Simulation summary

Calculations on the (010) surface plane of Cd₅S₂Se₂Te (Cm) (8.6 Å thin film) with HSE06 yield a specific surface energy of 0.30 J/m2. With r2SCAN, we obtain for the (11-20) surface plane of Hf₂TiVN₄ (R-3m) (7.7 Å thin film) (remark: doubtful) a specific surface energy of 2.66 J/m2. Calculations on the (0001) surface of Bi3Se3O (P63/m) (15.1 Å film) with SevenNet-0 (machine-learned potential) yield a specific surface energy of 0.06 J/m2. Calculations on the (0001) surface plane of CuAl₄ (R-3m) (11.1 Å thin film) with r²SCAN+D3(BJ) yield a specific surface energy of 1.06 J/m2. With PET-OMAD-S (machine-learned potential), we obtain for the (110) surface plane of Zr₄RuRh (P4/mmm) (4.6 Å thin film) a specific surface energy of 1.52 J/m2. With MACE-MPA-0 (machine-learned potential), we obtain for the (100) surface plane of CaMnNiP₂ (I-4m2) (7.5 Å thin film) a specific surface energy of 1.35 J/m2. With PBEsol+D3(BJ), we obtain for the (100) surface of Ca6Mg5Al (Immm) (8.2 Å film) (remark: doubtful: it includes the strain energy of another functional's geometry) a specific surface energy of 0.85 J/m2. With mBEEF, we obtain for the (110) surface plane of Pd₂AgSb (Fm-3m) (9.1 Å thin film) (remark: doubtful: it includes the strain energy of another functional's geometry) a specific surface energy of 0.68 J/m2. Calculations on the (100) surface plane of ordered Cd₀.₅Zn₀.₅S (Pna2₁) (10.2 Å thin film) with PET-OMAD-S+D3(BJ) (machine-learned potential) yield a specific surface energy of 0.67 J/m2. Calculations on the (110) surface plane of Y₃Ru₂Au (P4/mmm) (4.8 Å thin film) with r²SCAN+D3(BJ)+SOC yield a specific surface energy of 1.58 J/m2. Calculations on the (110) surface plane of HfZrMoZn (P4mm) (7.1 Å thin film) with HSE12+SOC (remark: doubtful: it includes the strain energy of another functional's geometry) yield a specific surface energy of 2.12 J/m2. Calculations on the (110) surface of Zn2SnSiN4 (Pmn21) (8.4 Å film) with PBEsol yield a specific surface energy of 1.63 J/m2. With HSE12, we obtain for the (110) surface plane of Nb₄VIr₅ (P4/mmm) (8.0 Å thin film) (remark: doubtful: it includes the strain energy of another functional's geometry) a specific surface energy of 3.26 J/m2. With PET-OMat-S (machine-learned potential), we obtain for the (001) surface plane of AgAl (P2₁/m) (6.6 Å thin film) a specific surface energy of 0.74 J/m2. Calculations on the (110) surface plane of Sn₂OFBr (Cmme) (7.7 Å thin film) with HISS (remark: doubtful: it includes the strain energy of another functional's geometry) yield a specific surface energy of 0.12 J/m2. Calculations on the (100) surface plane of CaMgBi (I4/mmm) (9.0 Å thin film) with PBEsol yield a specific surface energy of 0.78 J/m2. Calculations on the (11-20) surface plane of Mn₂Co₂SiGe (P-6m2) (4.0 Å thin film) with PBEsol yield a specific surface energy of 2.10 J/m2. Calculations on the (010) surface plane of HfZr₂TiN₄ (C2/m) (4.7 Å thin film) with PBEsol yield a specific surface energy of 3.00 J/m2. With LDA, we obtain for the (001) surface of MgS2 (Pa-3) (15.2 Å film) (remark: doubtful: it includes the strain energy of another functional's geometry) a specific surface energy of 0.59 J/m2. With LDA, we obtain for the (100) surface plane of MgY₄Te₅ (I4/m) (9.6 Å thin film) (remark: doubtful: it includes the strain energy of another functional's geometry) a specific surface energy of 0.72 J/m2. Calculations on the (10-10) surface plane of Mg₂LaAu₄Zn (R-3m) (3.9 Å thin film) with HSE06 (remark: doubtful: it includes the strain energy of another functional's geometry) yield a specific surface energy of 0.96 J/m2. Calculations on the (100) surface plane of Au₃Ge₂ (P-1) (9.8 Å thin film) with PBEsol yield a specific surface energy of 0.72 J/m2. Calculations on the (010) surface plane of ordered CdS₀.₇₅Te₀.₂₅ (Cm) (6.4 Å thin film) with PBEsol yield a specific surface energy of 0.33 J/m2. With r2SCAN, we obtain for the (11-20) surface plane of ScCuSe₂ (P3m1) (3.9 Å thin film) a specific surface energy of 0.44 J/m2.